Q: What does r2SCAN give for As1 K2 Rb1 [Fm-3m] (temperature: 600, doping: 21)?
A: The best-axis power factor S²σ at optimal electron doping at 600 K for a relaxation time of 10 fs is 4.6 μW/(cm K²), the hole conductivity effective mass at p = 10²¹ cm⁻³ and 600 K is 2.36 m0, the hole complexity factor at 600 K and p = 10²¹ cm⁻³ is 5.1 and the maximum p-type power factor along the best axis at 600 K (τ = 10 fs) is 71.7 μW/(cm K²).

Task: estimate the r2SCAN result for Cl1 Cu1 [Fm-3m].
Answer: best-axis power factor S²σ at optimal electron doping at 600 K for a relaxation time of 10 fs 21.0 μW/(cm K²), maximum p-type power factor along the best axis at 600 K (τ = 10 fs) 152.8 μW/(cm K²), hole conductivity effective mass at p = 10²¹ cm⁻³ and 600 K 1.24 m0 and hole complexity factor at 600 K and p = 10²¹ cm⁻³ 16.1